Calculations on Lu2Ni2Sn (P4/mbm) with r²SCAN yield a formation energy of -0.58 eV/atom. With r²SCAN, we obtain for TiFe4Si3 (Im-3m) a formation energy of -0.41 eV/atom. With r2SCAN+rVV10, we obtain for tetragonal TmAgTe2 a formation energy of -1.04 eV/atom. Calculations on EuThF6 (P-6m2) with r²SCAN yield a formation energy of -4.28 eV/atom. Calculations on Ni3(BO3)2 kotoite with r²SCAN yield a formation energy of -1.81 eV/atom. With r²SCAN, we obtain for SrPt2Ge2 (I4/mmm) a formation energy of -0.79 eV/atom. With r²SCAN, we obtain for CuFe3S5 (Cc) a formation energy of -0.50 eV/atom. Calculations on Ti5Nb7Cu2 (P4mm) with r²SCAN yield a formation energy of 0.01 eV/atom. Calculations on TiICl2 (C2/m) with r2SCAN+rVV10 yield a formation energy of -1.64 eV/atom. Calculations on RbAlTiO4 (P63) with r²SCAN yield a formation energy of -3.06 eV/atom. Experiment gives Bi2Se3 (R-3m) a formation enthalpy of -140.2 kJ/mol. Calculations on Bi2Se3 (Fddd) with r2SCAN+rVV10 yield a formation energy of -0.41 eV/atom. With r2SCAN+U+rVV10, we obtain for Fe3Br5F2 (P2/m) a formation energy of -1.26 eV/atom. With HSE06, we obtain for BiOF (Pnma) a formation energy of -1.75 eV/atom. Calculations on MnCu2Zn (P4/mmm) with r²SCAN yield a formation energy of -0.07 eV/atom. Calculations on K3NiO2(O2)2 (C2/c) with r²SCAN yield a formation energy of -1.02 eV/atom. Calculations on (ClO2)SbF6 (P2/c) with r2SCAN+rVV10 yield a formation energy of -1.66 eV/atom. With r2SCAN+rVV10, we obtain for NbF4 (C2/m) a formation energy of -3.13 eV/atom. With r²SCAN, we obtain for KYSn (Pnma) a formation energy of -0.47 eV/atom. With r2SCAN+rVV10, we obtain for CeFe2P2 (I4/mmm) a formation energy of -0.89 eV/atom. Calculations on plumboselite (Pb3O2(SeO3)) (Cmc21) with PBE yield a formation energy of -1.07 eV/atom. Calculations on CsBiSI2 (P21/m) with r²SCAN yield a formation energy of -0.94 eV/atom. Calculations on Mn2As2O7 (P-31m) with r²SCAN yield a formation energy of -1.59 eV/atom. Calculations on Li2CaHfO4 (I-4m2) with PBEsol yield a formation energy of -2.84 eV/atom. With r²SCAN, we obtain for Hf2ReFe (Fm-3m) a formation energy of -0.22 eV/atom.